Computed values

a free-standing (101) film of 5 cation layers cut from tetragonal (P42/nmc) ZrO2, indexed on a 3.6 × 3.6 × 5.2 Å cell, at +3% biaxial strain, bare | PBEsol on r2SCAN+rVV10 geometries (remark: not checked against measurements) | excess energy of the equally strained parent bulk over the zero-strain bulk monoclinic polymorph (P21/c): 124.1 meV per cation